First-principles data

PBEsol on HSE06 geometries run on alpha-gallium nitride, manganese incorporated on the gallium sublattice (Mn(Ga)), charge -1, spin 5/2, about C3v symmetry, nucleus: Ga with 4 N at 1.91 to 1.96 Å, 3.18 Å from the atom with the most spin, mean of 3 alike (remark: the isotropic part lacks core polarization) finished: isotropic hf interaction constant a of ⁶⁹Ga = 11.5 MHz, dipolar hyperfine coupling T(⁶⁹Ga) (A∥ = A_iso + 2T) = 0.63 MHz
HSE06 hybrid DFT run on InGaZnO4 [P2/m], interstitial F, Ga and Zn ordered in rows, charge +2, spin 3/2, about Cs symmetry, nucleus: Ga with 5 O at 1.89 to 2.10 Å, 1.9 Å from the atom with the most spin (remark: the isotropic part lacks core polarization) finished: isotropic hf interaction constant a of ⁶⁹Ga = -35.1 MHz, dipolar hyperfine coupling T(⁶⁹Ga) (A∥ = A_iso + 2T) = -0.94 MHz
r2SCAN on HSE06 geometries run on β-Ga2O3 [C2/m], N on O's site next to a vacancy of Ga, charge -1, spin 1/2, on the Ga site with 4 O at a mean 1.84 Å and the O site with 3 Ga at a mean 1.87 Å, about C1 symmetry, nucleus: Ga with 5 O at 1.89 to 2.05 Å, 3.69 Å from the atom with the most spin (remark: this charge is never the stable one; the isotropic part lacks core polarization; in a test radical the isotropic part was over 25% off the all-electron value) finished: isotropic hf interaction constant a of ⁶⁹Ga = 19.3 MHz, dipolar hyperfine coupling T(⁶⁹Ga) (A∥ = A_iso + 2T) = 2.15 MHz